Calculated properties

Crystal & System & Theory & Remark & Result \\
\hline
OH on clean NiSi(010) (Pnma setting, b the shortest axis) & molecular adsorption, coverage 0.89 nm⁻² & r²SCAN+rVV10 & the thin slab distorts; the surface is metastable, as it has a lower form & shortest bond from adsorbate O to surface Si 1.65 Å; largest change in O-H bond length on adsorption -0.010 Å \\
H2O on Si-terminated MnP-type RhSi(011), axes b < a < c & - & rev-vdW-DF2 & - & shortest bond from adsorbate O to surface Si 2.01 Å; longest O-H bond length within the adsorbate 0.99 Å \\
O2 adsorbed on Si-terminated hexagonal MoSi2(10-11) & - & rev-vdW-DF2 & - & shortest bond from adsorbate O to surface Si 1.69 Å; O-O bond length within the adsorbate 1.52 Å \\
acetone adsorbed on dried amorphous SiO2, with strained, exposed Si and 1.4 free OH per nm² & molecular adsorption, coverage 0.69 nm⁻² & r²SCAN+rVV10 & one small patch, and a learned potential made the glass; the surface is metastable, as it has a lower form; at best metastable, as a reacted form is lower in r2SCAN+rVV10 & shortest bond from adsorbate O to surface Si 1.82 Å; largest change in C-O bond length on adsorption 0.038 Å; largest change in C-C bond length on adsorption -0.035 Å \\
MeCHO adsorbed on amorphous Si3N4 with 4.3 NH2 and 4.3 NH per nm² & molecular adsorption, coverage 0.86 nm⁻² & r²SCAN+rVV10 & one small patch, and a learned potential made the glass; the surface is metastable, as it has a lower form; at best metastable, as a reacted form is lower in r2SCAN+rVV10 & shortest bond from adsorbate O to surface Si 1.76 Å; shortest bond from adsorbate C to surface N 1.53 Å; largest change in C-O bond length on adsorption 0.191 Å; largest change in C-H bond length on adsorption -0.020 Å; largest change in C-C bond length on adsorption 0.017 Å \\
EtCOOH adsorbed on bare CoSi2(111), ending in a Si-Co-Si trilayer & coverage 0.91 per nm², intact & vdW-DF2 & at best metastable, as a reacted form is lower in r2SCAN+rVV10 & shortest bond from adsorbate O to surface Si 1.94 Å \\
OH adsorbed on H-terminated Si(100)-(2×1) with one H per dimer atom & molecular adsorption, coverage 0.85 nm⁻² & r²SCAN+rVV10 & a bond of the surface opens & shortest bond from adsorbate O to surface Si 1.67 Å; largest change in O-H bond length on adsorption -0.012 Å \\
SiHOC(CH3)(CHC(CH3)(O)) adsorbed at the Si-terminated (111) face of NiSi2 & - & rev-vdW-DF2 & - & shortest bond from adsorbate O to surface Si 1.70 Å; shortest bond from adsorbate C to surface Si 2.02 Å; shortest bond from adsorbate Si to surface Ni 2.32 Å; shortest bond from adsorbate Si to surface Si 2.38 Å; longest C-C bond length within the adsorbate 1.53 Å; longest C-O bond length within the adsorbate 1.45 Å \\
butanal adsorbed on amorphous Si2N2O with 1.7 NH2, 3.4 OH and 3.4 NH per nm² & molecular adsorption, coverage 0.85 nm⁻² & r²SCAN+rVV10 & one small patch, and a learned potential made the glass; the surface is metastable, as it has a lower form & shortest bond from adsorbate O to surface Si 1.70 Å; shortest bond from adsorbate C to surface N 1.47 Å; shortest hydrogen bond (O-H···O, from the surface's H to the acceptor) 1.94 Å; largest change in C-O bond length on adsorption 0.219 Å; largest change in C-H bond length on adsorption -0.018 Å; largest change in C-C bond length on adsorption 0.013 Å \\
SiH2OCH3 adsorbed on Si-terminated NbSi2(10-12) & - & rev-vdW-DF2 & the surface itself rearranges & shortest bond from adsorbate O to surface Si 1.83 Å; shortest bond from adsorbate Si to surface Nb 2.60 Å; shortest bond from adsorbate Si to surface Si 2.77 Å; shortest bond from adsorbate H to surface Nb 1.96 Å; C-H bond length within the adsorbate 1.10 Å; C-O bond length within the adsorbate 1.46 Å \\
atomic O on Si-precovered Mo(110) (16.9 Si/nm²) & slab cell with a surface area of 1.12 nm² & rev-vdW-DF2 & the surface itself rearranges; the layer rearranges into a higher form than its reference, and a lower one may exist & shortest bond from adsorbate O to surface Si 1.67 Å \\